First-principles data

We ran rVV10 on orthorhombic intermetallic CaAg<sub>3</sub>Ga<sub>2</sub> in Cmmm and found that its theoretical E<sub>gap</sub> is 0.00 eV.
When ZnSiPSb in Cc (+1.5% biaxial strain in the (001) plane, other dimensions held) is calculated with HISS+SOC, the theoretical min. direct gap is 1.592 eV.
When tetragonal Rb<sub>2</sub>SeBr<sub>4</sub> in I4/mmm is calculated with SG4, the static dielectric constant κ is 7.1.
We ran HLE17 on orthorhombic TaO<sub>2</sub>At in Cmcm and found that its theoretical E<sub>gap</sub> is 0.17 eV.
When tetragonal Li<sub>2</sub>TlAsO<sub>4</sub> in I-42m is calculated with r2SCAN+rVV10 (remark: doubtful: it includes the strain energy of another functional's geometry), the ΔE<sub>f</sub> is -1.73 eV/atom.
We ran r2SCAN on tetragonal intermetallic CaLa<sub>2</sub>Ru in P4/mmm and found that its c-axis resistivity scaling figure of merit (ρ<sub>0λ</sub>) is 29.93 10⁻¹⁶ Ω m².
When hexagonal cesium aluminum silicide (CsAlSi) in P-6m2 is calculated with PBEsol (remark: without LO-TO splitting), the highest phonon wavenumber at q = 0 (without LO–TO splitting) is 430 cm^-1.
We ran r2SCAN on rhombohedral KTaF<sub>6</sub> (potassium hexafluorotantalate(V)) in R-3m (in the TlTaF<sub>6</sub> lattice) and found that its average ε<sub>∞</sub> is 1.992, its long-wavelength index of refraction (isotropic average) is 1.411 and its linear birefringence (e-ray index minus o-ray index) is 0.013.
When GaAlNP in P3m1 (-2.25% uniaxial strain along [11-20]) is calculated with r2SCAN, the cell volume per atom is 15.0 Å^3/atom.
When trigonal KFeO<sub>6</sub>Cl in P312 is calculated with r2SCAN (remark: doubtful), the electron effective mass m* is 4.97 mₑ.
When rhombohedral aluminum zirconium nitride (Al<sub>2</sub>ZrN<sub>2</sub>) in R-3m is calculated with r2SCAN+D3(BJ), the cell volume per atom is 11.5 Å^3/atom.
We ran PBEsol on WGaS4 in C2/m and found that its G<sub>H</sub> is 39.53 GPa, its Hill Young's modulus E<sub>H</sub> is 98.28 GPa, its VRH Poisson's ratio is 0.243, its longitudinal sound velocity v<sub>l</sub> (polycrystalline) is 4.480 km/s, its transverse acoustic velocity v<sub>T</sub> in polycrystalline form is 2.609 km/s and its θ<sub>D</sub> from the mean sound velocity is 327.6 K.
When IrAu2 in I4/mmm is calculated with PBEsol, the net magnetization is 0.07 μB per atom.
When tetragonal intermetallic Nb<sub>3</sub>Sc<sub>2</sub>Zn in P4/mmm (in the Zr<sub>3</sub>Sc<sub>2</sub>Zn lattice) is calculated with r2SCAN, the mean nearest-neighbor separation is 3.048 Å and the average nearest-neighbor distance at the 12-coordinate Nb site is 3.148 Å.
When LuInC3N6 in R3 is calculated with PBEsol, the electron effective mass m* is 0.85 mₑ.
When orthorhombic niobium iridium silicide (NbIrSi<sub>2</sub>) in Pmc2<sub>1</sub> is calculated with PBEsol, the bulk modulus B<sub>0</sub> is 209 GPa.
We ran WC on monoclinic copper silicide (Cu<sub>3</sub>Si<sub>2</sub>) in C2/m (in the Cu<sub>3</sub>Ga<sub>2</sub> lattice) and found that its mean density of states in a window of roughly ±0.2 eV centred on E<sub>F</sub> is 0.314 states/eV per atom.
We ran vdW-DF-C09 on monoclinic lanthanum aluminum sulfide (LaAlS<sub>2</sub>) in P2<sub>1</sub>/m (remark: doubtful: it includes the strain energy of another functional's geometry) and found that its ΔE<sub>f</sub> is -1.68 eV/atom.
We ran r2SCAN on rhombohedral strontium silver phosphide (Sr<sub>2</sub>AgP) in R-3m and found that its lattice parameter along the a axis is 4.512 Å, its lattice constant c is 22.50 Å, its density is 3.946 g/cm3 and its mean nearest-neighbor separation is 3.122 Å.
We ran r2SCAN on monoclinic AgBTe<sub>2</sub> in C2/m and found that its mean density of states in a window of roughly ±0.2 eV centred on E<sub>F</sub> is 0.284 states/eV per atom.
We ran LDA on tetragonal intermetallic Ba<sub>2</sub>Li in I4/mcm and found that its ΔE<sub>f</sub> is 0.04 eV/atom.
When trigonal lead mercury sulfide (PbHgS<sub>2</sub>) in P3m1 (in the CdHgS<sub>2</sub> lattice) is calculated with HSE12, the theoretical E<sub>gap</sub> is 0.81 eV.
We ran LDA on tetragonal intermetallic La<sub>2</sub>YGa in P4/mmm (in the La<sub>2</sub>YSn lattice) (remark: doubtful) and found that its mean density of states in a window of roughly ±0.2 eV centred on E<sub>F</sub> is 1.205 states/eV per atom.
We ran MACE-MPA-0 (machine-learned potential) on cubic intermetallic CaMgLa<sub>2</sub> in Fm-3m and found that its G<sub>H</sub> is 13.42 GPa, its Hill Young's modulus E<sub>H</sub> is 35.22 GPa, its C11 is 37.57 GPa, its C12 is 28.19 GPa, its C44 is 26.20 GPa and its VRH Poisson's ratio is 0.313.